| compound | symmetry | method | remark | result |
|---|---|---|---|---|
| trigonal NiCoMnMo₄B₇N₇SeS₇Br₃Cl₃ | P3 | r2SCAN+rVV10 | the magnetic order is undecided | magnetization M 0.00 Bohr magnetons per atom |
| orthorhombic Nb₂Rh₂B₃ | Cmc2₁ | r2SCAN | - | formation enthalpy -0.62 eV atom⁻¹ |